Simulation summary

formula & system & functional & remark & result \\
\hline
amorphous In-Ga-Zn oxide (In:Ga:Zn = 5:1:6) & Zn atom (bonded to 4 O; 2.78 Å from the defect) at an O vacancy holding one H (charge -1; as H on metal; the missing O was bonded to 2 In and 2 Zn; nearest metals In at 1.6 Å, In at 1.9 Å, In at 2.5 Å, Zn at 2.5 Å and Zn at 2.8 Å) & DFT-r2SCAN & such values missed their lab check; a learned potential made the glass; it may ionize in a larger cell; metals trap two of the electrons, and in HSE06 such forms are almost never as stable as charge +1; includes a lasting rearrangement of the glass & C_Q(⁶⁷Zn) 29.3 MHz; asymmetry η$_Q$ of the quadrupole coupling tensor 0.79 \\
180° domain boundary on (31$\bar{4}$0) in wurtzite GaN & kinked IDB*, kink spacing 3½ cells, migrating by kink motion, -1% biaxial strain perpendicular to the polar axis & LDA on r²SCAN+rVV10 geometries & not checked against measurements & wall energy 412.7 mJ/m²; domain-wall sideways-motion barrier per unit area (entire wall advancing one step) 170.7 mJ/m² \\